Calculated properties

## conversion of the ring species cyclo[CH2CH2CH2CH2CH]* to cyclo[CH2CH2CH2CHCH]* with release of H* onto Ir(100)
RPBE//rev-vdW-DF2 results
reaction barrier measured from the adsorbed reactant: 0.32 eV

## wurtzite AlN, nearest-neighbor Ga_Al–N_i pair, charge -3, atom: N with 5 Al at 1.77 to 2.03 Å, part of the defect
HSE06 ΔSCF on r²SCAN geometries results
remark: such values missed their lab check
N 1s core-level shift relative to the perfect crystal: -3.74 eV

## non-crystalline In-Zn oxide of metal composition In:Zn = 1:2, O atom (bonded to 2 In and 2 Zn; 3.29 Å from the defect) at an O vacancy holding one H (charge +1; as H on metal; the missing O was bonded to 2 In and 2 Zn; nearest metals Zn at 1.9 Å, In at 2.1 Å, In at 2.2 Å, Zn at 2.7 Å and Zn at 3.4 Å)
HSE06 on r²SCAN geometries results
remark: such values missed their lab check; a learned potential made the glass; includes a lasting rearrangement of the glass
¹⁷O C_Q: 2.36 MHz

## OH-terminated α-cristobalite SiO2(101) bearing 4.9 single Si–OH groups per square nanometer, Cl atom (in ClHOSb; bonded to Sb) of the adsorbed product of the step O-SbCl2* + H2O → O-SbCl(OH)* + HCl (earlier: SbCl3 binds at O-H and loses Cl as HCl), areal coverage of 0.61 per square nanometer
r²SCAN on r²SCAN+rVV10 geometries results
remark: the product may have lower forms; less sure, as electrons probably drifted into a level that the hole pulls down
Bader charge of Cl with the core hole (hole charge included): 0.12 e
increase in the adsorbate's Bader electron population with the core hole (an overestimate of the charge transfer): 0.14

## protolytic elimination of HF from In(CH3O)2F + CH3OH to form In(CH3O)3 in the gas phase
collision-limit rate theory on r²SCAN-D4//ωB97X-D3(BJ) results
remark: the same calculation in ωB97M-V missed its lab check on rates; no saddle was found, and the real rate may be far lower
log10 rate constant (upper bound, cm3 molecule-1 s-1, 100 °C, high-P limit): -16.0
log10 rate constant (upper bound, cm3 molecule-1 s-1, 200 °C, high-P limit): -14.8
log10 rate constant (upper bound, cm3 molecule-1 s-1, 300 °C, high-P limit): -14.0
log10 rate constant (upper bound, cm3 molecule-1 s-1, 400 °C, high-P limit): -13.5

## polar orthorhombic (Pca21) ZrO2 with N on 3.12% of the anion sites and Cl on 3.12% of the anion sites, stress-free, Zr32O60N2Cl2 cell, uniform polarization reversal with the polar and spacer layers swapping roles
DFT (LDA) results
remark: not checked against measurements
polarization reversal barrier: 80.8 meV per formula unit
energy of the switched state relative to the initial state, with the dopant sites unchanged: 79.0 meV per formula unit
spontaneous polarisation along c, taken as half the switched charge: 43.8 μC cm⁻²

## reaction Ru(chd)(CO)3* + O* → Ru(CO)3* + cyclo[CH(O)CH2CH2CHCHCH]* on Ru(10-15), chd: 1,3-cyclohexadiene
harmonic transition-state theory on optB88-vdW//rev-vdW-DF2 results
remark: the same calculation in rev-vdW-DF2 missed its lab check on barriers; the barrier may be far too high, as the path may not begin at the reactant's lowest pose; only an estimate, as no saddle converged
log10 of the forward rate constant in site⁻¹ s⁻¹ at 200 °C and unit coverages: -15.4
log10 of the forward rate constant in site⁻¹ s⁻¹ at 300 °C and unit coverages: -10.1
log10 of the forward rate constant in site⁻¹ s⁻¹ at 400 °C and unit coverages: -6.4

## [MoO(C6H4O2)(C6H5O2)2] in aqueous solution, distorted octahedral, singlet, ligand bound by 4 phenolic O and 1 phenolic OH, protonated at coordinated phenolic O and phenolic O; ligand, in any protonation state: catecholate
B3LYP-D4/C-PCM with no outer waters results
shortest bond length from Mo to the ligand's phenolic O: 1.898 Å
longest bond length from Mo to the ligand's phenolic O: 1.971 Å
bond length from Mo to the ligand's phenolic OH: 2.425 Å
d(Mo–O_oxo): 1.691 angstrom